First-principles data

With r²SCAN, we obtain for the (O_i–Zr_Y) defect complex in bixbyite yttrium(III) oxide (charge -1, on the Y site with 6 O at 2.25 to 2.33 Å) (remark: such values missed their lab check, which had only other elements) an average initial-state Y 3d core-level shift (CLS, binding-energy scale) from pristine bulk for 2 atoms in the shell 2.8 Å from the defect center, lower in value of the shell's 2 environments of -0.29 eV, an Y 3d BE(defective) − BE(pristine), initial state only, single atom, higher-valued of 2 kinds of site at 2.8 Å from the defect centre of -0.21 eV, an initial-state Y 3d core-level shift (CLS) in binding energy vs. pristine bulk, mean over 2 atoms 3.7 Å from the defect centre of -0.24 eV and an initial-state Y 3d core-level binding energy shift relative to the pristine crystal for an atom 5.4 Å from the defect center of -0.41 eV.